First-principles data

zinc-blende Si₀.₅Ge₀.₅, complex formed by F at an interstitial site and F at an interstitial site, chemically ordered alloy
functional: r²SCAN
remark: F_i–F_i(0) can rearrange into a lower defect; at or just beyond a band edge in HSE06
E(2-/0) - E_VBM: 0.87 eV